First-principles data

Q: What does PBE give for monoclinic Al4 C1 N3 Ti8 (P2/m) ((001) in-plane biaxial strain of +3%)?
A: The E_strained − E_unstrained is 21.29 meV atom⁻¹ and the mean in-plane normal stress in the tension-positive convention is 8.113 GPa.

Q: What does PET-OMat-S (machine-learned potential) give for orthorhombic Ge6 Nb1 Ti2 (C222) ((010) in-plane biaxial strain of -3%)?
A: The E_strained − E_unstrained is 28.77 meV atom⁻¹ and the mean in-plane normal stress in the tension-positive convention is -9.786 GPa.